Calculated properties

| formula | space group | system | functional | remark | result |
|---|---|---|---|---|---|
| 1T-platinum diselenide | - | uniaxial strain ∥ [0001]: +1% | PBE+D3(BJ) | - | frequency of the lowest Γ-point optical mode (negative values denote imaginary frequencies) 160.8 cm^-1 |
| rhombohedral NaKBr3 | R-3c | - | PET-OMat-S (machine-learned potential) | - | frequency of the lowest Γ-point optical mode (negative values denote imaginary frequencies) 20.74 cm^-1 |
| cubic carbon | Fd-3m | (110) biaxial strain, ε = +3% | AIREBO (force field) | - | frequency of the lowest Γ-point optical mode (negative values denote imaginary frequencies) 1433 cm^-1 |
| tetragonal Cs3BrI2 | I4/mmm | (001)-plane biaxial strain: -2.25%, cell clamped out of plane | DFT-PBEsol | - | frequency of the lowest Γ-point optical mode (negative values denote imaginary frequencies) 16.13 cm^-1; average ε∞ 2.885 |
| tetragonal barium titanate | P4mm | (001) biaxial strain, ε = -1% | PET-OMat-S (machine-learned potential) | - | frequency of the lowest Γ-point optical mode (negative values denote imaginary frequencies) -27.05 cm^-1 |
| vacancy-ordered double perovskite cesium tin(IV) iodide | - | uniaxial strain ∥ [001]: -2% | PET-OMAD-S (machine-learned potential) | - | frequency of the lowest Γ-point optical mode (negative values denote imaginary frequencies) 10.24 cm^-1 |
| tetragonal AlTlSb2 | P-4m2 | same cell size and shape as InAlSb2 | MACE-MPA-0+D3(BJ) (machine-learned potential) | - | frequency of the lowest Γ-point optical mode (negative values denote imaginary frequencies) 39.14 cm^-1 |
| orthorhombic tungsten disilicide | Immm | same cell size and shape as TiSi2 | SevenNet-l3i5 (machine-learned potential) | - | frequency of the lowest Γ-point optical mode (negative values denote imaginary frequencies) 188.6 cm^-1 |
| trigonal SiGe | P-3m1 | (0001) biaxial strain, ε = +2.4% | GFN1-xTB (tight binding) | - | frequency of the lowest Γ-point optical mode (negative values denote imaginary frequencies) 48.95 cm^-1 |
| K2TaSbO6 | P4/mmm | - | PET-OMat-S (machine-learned potential) | - | frequency of the lowest Γ-point optical mode (negative values denote imaginary frequencies) 18.50 cm^-1 |
| fluorite-type CoSi2 | Fm-3m | - | PW91 | - | frequency of the lowest Γ-point optical mode (negative values denote imaginary frequencies) 326.3 cm^-1 |
| orthorhombic CoRuMoNb | Pmmm | - | DFT (LDA) | - | frequency of the lowest Γ-point optical mode (negative values denote imaginary frequencies) 101.3 cm^-1 |
| tetragonal CdCaAg4La2 | P4/mmm | - | MACE-MPA-0 (machine-learned potential) | - | frequency of the lowest Γ-point optical mode (negative values denote imaginary frequencies) 16.81 cm^-1 |
| tetragonal Hg2Pt | P4/mmm | uniaxial [110] strain of +3%, laterally clamped | DFT-PBEsol | - | frequency of the lowest Γ-point optical mode (negative values denote imaginary frequencies) 50.89 cm^-1 |
| hexagonal HfSiC2 | P6_3mc | - | SevenNet-0 (machine-learned potential) | - | frequency of the lowest Γ-point optical mode (negative values denote imaginary frequencies) 53.35 cm^-1 |
| D022 Pd3Ta | I4/mmm | - | DFT-PBE | - | frequency of the lowest Γ-point optical mode (negative values denote imaginary frequencies) 119.2 cm^-1 |
| trigonal GaIn2AsSb2 | P3m1 | at 4.5 gigapascals | PET-OMat-S+D3(BJ) (machine-learned potential) | - | frequency of the lowest Γ-point optical mode (negative values denote imaginary frequencies) 22.63 cm^-1 |
| tetragonal HgInNaSc | P4/nmm | - | PET-OMat-S (machine-learned potential) | - | frequency of the lowest Γ-point optical mode (negative values denote imaginary frequencies) 38.46 cm^-1 |
| CaF2-type nickel disilicide | - | (001) biaxial strain, ε = +0.75% | DFT-PBE | - | frequency of the lowest Γ-point optical mode (negative values denote imaginary frequencies) 292.9 cm^-1 |
| orthorhombic Mo2W2Ge3Si5 | Amm2 | - | MACE-MPA-0 (machine-learned potential) | - | frequency of the lowest Γ-point optical mode (negative values denote imaginary frequencies) 96.58 cm^-1 |
| orthorhombic Ir3PdGeSi | Pmma | - | MACE-MPA-0 (machine-learned potential) | - | frequency of the lowest Γ-point optical mode (negative values denote imaginary frequencies) -90.97 cm^-1 |
| cubic ZnMg3O4 | Pm-3m | - | DFT (LDA) | doubtful | frequency of the lowest Γ-point optical mode (negative values denote imaginary frequencies) 189.5 cm^-1 |
| hexagonal In2SeS | P-6m2 | - | PET-OMat-S+D3(BJ) (machine-learned potential) | - | frequency of the lowest Γ-point optical mode (negative values denote imaginary frequencies) 18.60 cm^-1 |
| hexagonal MoTaSe4 | P-6m2 | - | rev-vdW-DF2 | - | frequency of the lowest Γ-point optical mode (negative values denote imaginary frequencies) 19.40 cm^-1 |